DFT results

At the r2SCAN+rVV10 level, AsS3 in I213 shows a net moment of 0.0 μB per atom.
At the r2SCAN level, rhombohedral InYTe2 in R-3m shows a net moment of 0.0 μB per atom.
At the r2SCAN level, triclinic Ga7MnAg7NaO8S8 in P1 (remark: the magnetic order is undecided) shows a net moment of 0.1 μB per atom.
At the r2SCAN+rVV10 level, orthorhombic lead tetrafluoroberyllate in Pnma shows a net moment of 0.0 μB per atom.